{"formula": "clean TiN(100)", "case": "reaction [C4H9S]* + WOCl4 → Cl* + [C4H9S]WOCl3* at a full inhibitor layer of butanethiol (bound by BuSH → C4H9S* + ½ H2; 5.6 per nm²), less one molecule per cell,, 1.78 nm² cell", "xc": "optB88-vdW//r2SCAN+rVV10", "remark": "not checked against measurements; other bonds change too; the reference layer relaxed to a lower form; the top may be a constrained point on the way into the layer", "apparent barrier (transition state vs. separated reactants) [eV]": -0.48}
{"formula": "bare ruthenium(0001)", "case": "reaction [C4H9S]* + Al(iBu)3 → iBu* + [C4H9S]Al(iBu)2 (Al(iBu)3 = triisobutylaluminium) at a full inhibitor layer of butanethiol (bound by BuSH → C4H9S* + ½ H2; 5.7 per nm²), less one molecule per cell,, 1.57 nm² cell", "xc": "optB88-vdW//r2SCAN+rVV10", "remark": "not checked against measurements; a higher saddle may lie on the way; an inhibitor lifts off the surface, over an unknown barrier; an unconfirmed saddle", "apparent barrier (transition state vs. separated reactants) [eV]": 0.99, "activation barrier from the adsorbed state [eV]": 2.15}
{"formula": "bare tungsten(110)", "case": "reaction Hf(NMe2)4 → C8H23HfN4* + H* (by C-H scission; Hf(NMe2)4 = tetrakis(dimethylamido)hafnium) at a full inhibitor layer of 1-octanethiol (bound by OctSH → C8H17S* + ½ H2; 6.1 per nm²), 1.48 nm² cell", "xc": "rev-vdW-DF2//r2SCAN+rVV10", "remark": "not checked against measurements; from a constrained structure, not a true saddle", "apparent barrier (transition state vs. separated reactants) [eV]": 11.94, "activation barrier from the adsorbed state [eV]": 12.37, "shift of the transition-state energy by the inhibitor, inhibited less uninhibited surface, each at its best site [eV]": 14.98}
{"formula": "a-HfO2 (6.7 OH/nm²)", "case": "reaction O-H* + Hf(MeCp)2Me(OMe) → O-Hf(MeCp)2(OMe)* + CH4 (Hf(MeCp)2Me(OMe) = methoxo(methyl)bis(methylcyclopentadienyl)hafnium) at a full inhibitor layer of ethanol (bound by EtOH + OH* → C2H5O* + H2O; 5.9 per nm²), 1.19 nm² cell", "xc": "HSE06-D3(BJ)//r2SCAN+rVV10", "remark": "not checked against measurements; a higher saddle may lie on the way; a surface atom is drawn up, over an unknown barrier; an unconfirmed saddle; one patch of a glass that a learned potential made", "apparent barrier (transition state vs. separated reactants) [eV]": 2.65, "activation barrier from the adsorbed state [eV]": 3.56, "shift of the transition-state energy by the inhibitor, inhibited less uninhibited surface, each at its best site [eV]": 3.31}
{"formula": "bare copper(111)", "case": "reaction SiH2(NEt2)2 → C8H21N2Si* + H* (by C-H scission; SiH2(NEt2)2 = bis(diethylamino)silane) at a full inhibitor layer of butanethiol (bound by BuSH → C4H9S* + ½ H2; 6.1 per nm²), less one molecule per cell,, 1.48 nm² cell", "xc": "r2SCAN+rVV10", "remark": "not checked against measurements; an unconfirmed saddle", "apparent barrier (transition state vs. separated reactants) [eV]": 1.61, "activation barrier from the adsorbed state [eV]": 2.29, "shift of the transition-state energy by the inhibitor, inhibited less uninhibited surface, each at its best site [eV]": 2.37}
{"formula": "a-SiO2 (4.1 OH/nm²)", "case": "reaction Ru(PhEt)(Et-chd) → Ru(PhEt)* + Et-chd (Ru(PhEt)(Et-chd) = (1-ethyl-1,4-cyclohexadiene)(ethylbenzene)ruthenium) at a full inhibitor layer of (dimethylamino)trimethylsilane (bound by SiMe3(NMe2) + H* → SiC3H9* + C2H7N; 2.8 per nm²), less one molecule per cell,, 1.45 nm² cell", "xc": "ωB97M-V//r2SCAN+rVV10", "remark": "not checked against measurements; from a constrained structure, not a true saddle; one patch of a glass that a learned potential made; the constraint may raise the top; the slab has a lower form; the true top may be higher", "apparent barrier (transition state vs. separated reactants) [eV]": 1.72, "activation barrier from the adsorbed state [eV]": 2.69, "shift of the transition-state energy by the inhibitor, inhibited less uninhibited surface, each at its best site [eV]": 1.33}
{"formula": "a-Al2O3 (7.2 OH/nm²)", "case": "reaction [C7H5O2]* + MoCl5 → Cl* + [C7H5O2]MoCl4* at a full inhibitor layer of benzoic acid (bound by PhCOOH + OH* → C7H5O2* + H2O; 4.5 per nm²), less one molecule per cell,, 1.11 nm² cell", "xc": "rev-vdW-DF2//r2SCAN+rVV10", "remark": "not checked against measurements; from a constrained structure, not a true saddle; one patch of a glass that a learned potential made; the slab has a lower form", "apparent barrier (transition state vs. separated reactants) [eV]": 1.49, "activation barrier from the adsorbed state [eV]": 2.18}